Computed values

PW91 run on PtNiGeSi(0 1 0) surface (P2₁/m, monoclinic), d_slab = 7.2 Å finished: vacuum work function = 4.75 eV
HSEsol run on tellurium-I(0001) surface, d_slab = 4.0 Å finished: vacuum work function = 4.24 eV [experiment: Te (P3121): work function 4.98 eV]
PBE run on CrGeTe₂, (10-10) film, slab thickness of about 11 Å, indexed in the ordered cell, Te atoms nearest the surface replaced with Se (remark: doubtful: the cell may not be fully relaxed) finished: vacuum work function = 4.52 eV
optB88-vdW run on Pt₃Hg(1 1 1) surface (Pm-3m, cubic), d_slab = 4.6 Å finished: vacuum work function = 5.04 eV
rev-vdW-DF2 run on niobium diselenide (P6₃/mmc, hexagonal), sheet, 1L nanosheet finished: vacuum work function = 5.08 eV
PBEsol run on O3-type sodium chromium disulfide(11-20) surface, d_slab = 3.5 Å finished: vacuum work function = 3.86 eV
RPBE run on fluorite-type platinum dialuminide(1 1 1) surface (Fm-3m, cubic), d_slab = 17.0 Å finished: vacuum work function = 4.03 eV
LDA run on 2H-LiNbS2 (P63/mmc), (11-20) surface, 5.0 Å film finished: vacuum work function = 4.50 eV
PBEsol run on FeNi₂(0 0 1) surface (P2/m, monoclinic), d_slab = 6.0 Å finished: vacuum work function = 5.11 eV
rev-vdW-DF2 run on TaS2, sheet finished: vacuum work function = 5.29 eV
PBE run on PtPdGeSi(0 1 0) surface (P2₁/m, monoclinic), d_slab = 3.6 Å finished: vacuum work function = 4.70 eV
PBE run on Ga₂AlSbAs₂(0 1 0) surface (Imm2, orthorhombic), d_slab = 6.3 Å finished: vacuum work function = 4.78 eV
vdW-DF-cx run on TaWS4 (Cm), sheet, 1 layer finished: vacuum work function = 6.00 eV
PBE run on Nb₂AsP(1 0 0) surface (Pmm2, orthorhombic), d_slab = 15.2 Å finished: vacuum work function = 4.57 eV
PBE run on VPtSi(1 1 0) surface (F-43m, cubic), d_slab = 8.2 Å finished: vacuum work function = 4.55 eV
LDA run on Ni₂AsI(11-20) surface (P-6m2, hexagonal), d_slab = 3.7 Å finished: vacuum work function = 4.47 eV
r²SCAN+rVV10 run on Cr3B4 (Immm), (100) surface, 7.3 Å film (remark: doubtful) finished: vacuum work function = 4.80 eV [experiment: Cr3B4 (Immm): work function 3.12 eV (extrapolated to 0 K from linear high-temperature dependence)]
PBEsol run on CrPtTe₂(11-20) surface (P-3m1, trigonal), d_slab = 8.4 Å finished: vacuum work function = 4.64 eV
r2SCAN run on PdAuCuSn₂(11-20) surface (P3m1, trigonal), d_slab = 4.4 Å finished: vacuum work function = 4.45 eV
LDA run on orthorhombic ruthenium diboride(1 0 0) surface, d_slab = 4.3 Å finished: vacuum work function = 5.25 eV
LDA run on TiMoC(11-20) surface (P3m1, trigonal), d_slab = 4.5 Å finished: vacuum work function = 3.80 eV
rev-vdW-DF2 run on GaAlO3 (R3m), sheet, 2 layers (remark: doubtful) finished: vacuum work function = 8.57 eV
PBEsol run on Ca₂In(0 1 0) surface (Pnma, orthorhombic), d_slab = 8.0 Å finished: vacuum work function = 3.28 eV
PBEsol run on Ga₂PBr, sheet finished: vacuum work function = 5.38 eV